Simulation summary

formula  case  method  remark  bond length O-H [Å]  shortest bond length O-Al [Å]  longest bond length O-Al [Å]
bare amorphous Al2O3  surface O atom (bonded to H and 2 Al; level with the adsorbate-free surface's top heavy atom) beside reacted EtSH (split into C2H5S (on Al) and H (on O)), coverage 0.90 per nm²  r2SCAN+rVV10  one small patch, and a learned potential made the glass; other products may be lower  0.96  1.84  1.89